Computed values

## Al(NMe2)3 adsorbed on amorphous Al2O3 with 7.2 OH per nm², coverage 0.90 per nm², intact
r²SCAN+rVV10 results
remark: one small patch, and a learned potential made the glass; the surface is metastable, as it has a lower form; at best metastable, as a reacted form is lower in r2SCAN+rVV10; a bond of the surface opens
d_min(N_ads-Al_surf): 2.01 Å
d_min(Al_ads-O_surf): 1.87 Å
closest H···N hydrogen-bonding contact, surface O-H as donor: 2.37 Å
largest Al-N bond length change upon adsorption: 0.234 Å
largest C-N bond length change upon adsorption: 0.042 Å
largest C-H bond length change upon adsorption: -0.010 Å

## aniline adsorbed on bare NiAl(110), molecularly adsorbed at 1.08 per nm²
vdW-DF2 results
d_min(N_ads-Al_surf): 2.28 Å